When MgCdZn2O4 (R3m) (+1% uniaxial strain along [0001]) is calculated with MACE-MPA-0 (machine-learned potential), the volume per atom is 13.5 Å^3/atom.
When Ba1 Br1 Sb1 Sr1 (R3m) is calculated with GGA-PBEsol, the c13 is 16.94 GPa, the c33 is 26.86 GPa, the c44 is 15.48 GPa, the Poisson's ratio ν_H in the Hill approximation is 0.270, the polycrystalline P-wave velocity is 2.963 km/s and the speed of sound (shear waves, polycrystal) is 1.664 km/s.